## Mo₄InGeC₂ in P6̄m2, #187, Cl_{C} center, 1 in 8
vdW-DF3-opt2 results
remark: doubtful: it includes the strain energy of another functional's geometry
substitution energy: 2.7 eV

## Pd₂AuSnSb in P3m1, #156, Pb_{Sn} center, 1 in 6
LDA results
remark: doubtful: it includes the strain energy of another functional's geometry
substitution energy: 0.7 eV

## FeCo₃Pd₂ in P3m1, #156, (112̄0) face, 6.5 Å film
r2SCAN results
density of states within about 0.2 eV of the Fermi level: 0.717 states/eV per atom
spin polarisation near the Fermi level: -64.72 %
largest spin moment on one atom: 3.231 μB

## Ca₂Rh₃Al in R3̄m, #166, Al_{Ca}⁰ center, 24-atom cell
r2SCAN results
density of states within about 0.4 eV of the Fermi level: 0.579 states/eV per atom

## Ba₃NiSb₂O₉ in P3̄m1, #164, V_{O}⁰ center (next to 1 Ni and 1 Sb), 30-atom cell, from the pure elements
r²SCAN+rVV10 results
remark: doubtful: it includes the strain energy of another functional's geometry
formation energy: 3.4 eV

## MgIn₈ in I4/mmm, #139
BEEF-vdW results
formation energy: 0.0 eV per atom

## Zr4C3O in Cmmm, P substituting for O, 1 in 4
PBEsol results
substitution energy: 4.3 eV

## Hf3PtS4Se4 in Cm
rev-vdW-DF2 results
calculated widest gap near the Fermi level: 0.455 eV
calculated gap between filled and empty levels: 0.455 eV

## Co₅InAl₄ in P4/mmm, #123, (110) face, 8.0 Å film
HSE06 results
remark: doubtful: it includes the strain energy of another functional's geometry
surface energy: 2.2 J/m²

## RbPdF6 in R-3m, (11-20) surface, 11.6 Å film
PBEsol results
surface energy: 0.1 J/m²

## BiSb₂GaSe₆, sheet
LDA results
ionization potential: 5.3 eV

## Ba2NbIrO6 in Fm-3m, Rb substituting for Ba, 1 in 6
r2SCAN results
lattice constant a: 8.102 Å
mean distance from the doped site to its 12 nearest neighbours: 2.890 Å
change in volume per atom: -0.812 %

## Sc₂Rh₅B₂Ge in P4/mbm, #127, Zr_{Sc} center, 1 in 8
HSE06 results
substitution energy: 0.5 eV

## La₂InGa in P4/mmm, #123, (110) face, 5.4 Å film
optB88-vdW results
work function: 3.1 eV

## Ca2Mg2SiGe in Imma
SevenNet-0 (machine-learned potential) results
transverse speed of sound in a polycrystal: 2.635 km/s
elastic Debye temperature: 306.9 K

## Hf₃Zr₄TaN₈ in R3̄m, #166, Sc_{Zr} center (site 1 of 2), 1 in 8
HSE06 results
substitution energy: -0.8 eV